Simulation summary

Q: What does DFT (r2SCAN) give for neutral v_{Ti} in TiBaLi2O4 (I-42m, no. 121) (32 atoms/cell) (remark: doubtful)?
A: The total spin moment per cell is 4 Bohr magnetons and the largest on-site spin moment is 0.719 Bohr magnetons.